1. MgTiTe2 in P-3m1: r²SCAN density 5.36 g/cm³, energy above competing phases 90 meV/atom, cohesive energy 3.58 eV/atom
2. LiNa2O4P in Pc, No. 7: r²SCAN volume 11.9 Å³ per atom